Calculations on Zn_Sn in free-standing monolayer 1T-SnS2 with r2SCAN+rVV10 (remark: the same atoms are lower as another defect; one charge is never the lowest in HSE06 (negative U); such values missed their lab check) yield a (+/0) defect level above the top of the valence band of -0.01 eV, a (+/0) defect level below the bottom of the conduction band of 1.97 eV and a Fermi-level position of the +1/0 charge-state transition, with the vacuum level as zero of -7.13 eV. Calculations on a Si atom (in C2H8NOSi; bonded to H, O and N, and to O of the surface) of the adsorbed product of the step O-SiH(NMe2)2* + H2O → O-SiH(NMe2)(OH)* + HNMe2 (earlier: SiH(NMe2)3 binds at O-H and loses NMe2 as HNMe2) on OH-terminated amorphous SiO2 (4.1 OH nm⁻²) (adsorbed at a surface density of 0.69 × 10¹⁴ per cm²) with r2SCAN on r2SCAN+rVV10 geometries (remark: one small patch, and a learned potential made the glass; the surface is metastable, as it has a lower form; the product may have lower forms) yield a net Bader charge of the silicon atom in the ground state of 3.05 e, a q_Bader(Si) with the core hole (hole charge included) of 2.94 e and an adsorbate Bader electron gain in the core-hole state (overstates charge transfer) of 0.22. Calculations on fcc Rh(111) with 8.0 O atoms per nm², deposited at random and annealed (mean of 2 samples, 100 Å² surface cell) with r2SCAN + Boltzmann transport (remark: this method missed its lab check) yield a 1 − p, with p the Fuchs specularity parameter (0 for specular reflection) of 0.905 and an excess resistivity × film thickness per surface, thick-film limit of 4.69 μΩ cm nm. With r2SCAN-D4//ωB97X-D3(BJ), we obtain for gas-phase TiCl(NH2)⁺ production via e⁻ + TiCl(NH2)2 → TiCl(NH2)⁺ + NH2 + 2e⁻ (remark: not checked against measurements) a thermochemical threshold at 0 K of 11.11 eV. With PBEsol, we obtain for rhombohedral lithium niobate (space group R3c) (LiNbO3 structure, under uniaxial tensile stress along [0001]) (remark: past the first instability in r2SCAN) a Cauchy stress at 12.5% tensile strain of 21.0 GPa, a Cauchy stress at 15% tensile strain of 23.6 GPa, a Cauchy stress at 17.5% tensile strain of 25.3 GPa, a Cauchy stress at 20% tensile strain of 25.8 GPa, a Cauchy stress at 22.5% tensile strain of 25.5 GPa and a Cauchy stress at 25% tensile strain of 25.1 GPa. With r2SCAN, we obtain for F_i in amorphous InGaZnO4 with a low mass density of 5.53 g/cm³ (site of a twofold-coordinated fluoride anion at charge -1, F–Zn and F–In distances of 1.98 and 2.09 Å respectively, Fermi energy at the conduction band edge, with respect to ½F2) (remark: a learned potential made the glass; not checked against measurements; one site in one model) an E_f (q = -1) of -3.63 eV. Calculations on a C atom (in C5H9N2, which has no bond to the surface; bonded to H and 2 N) of reacted 1,3-dimethylimidazol-2-ylidene (turned into C5H9N2 (with H from the slab, with no bond to the surface)) on H-covered Ru(0001) (θ = 1 ML, fcc sites) (adsorbed at a surface density of 0.99 × 10¹⁴ per cm²) with RPBE ΔSCF on r2SCAN+rVV10 geometries (remark: its lab check passed, but had no case like this; other products may be lower; a charge-transfer final state, so the main line may lie higher) yield a binding energy of the C 1s photoemission line (zero at the Fermi level, calibrated using one measured line) of 286.81 eV. Calculations on an inhibitor layer of bis(dimethylamino)dimethylsilane (bound by SiMe2(NMe2)2 + H* → SiC4H12N* + C2H7N) on amorphous Ta2O5 with 4.7 OH per nm² (1.27 nm² cell, 0.8 molecules per nm²) with r2SCAN+rVV10 (remark: one patch of a glass that a learned potential made; the slab has a lower form) yield a highest occupied level of the slab relative to vacuum of -5.64 eV and a vacuum-referenced conduction band minimum (CBM) of the slab of -2.58 eV.